DFT results

Within r2SCAN, the W_Si substitutional defect at the (101) twin boundary in MnP-type NiSi (solute on the Si site 3.2 Å away from the interface plane, boundary area of 1.01 nm² per solute atom) (remark: not checked against measurements) is found to have a segregation energy relative to a substitutional site in bulk NiSi (negative = favorable segregation) of -0.36 eV.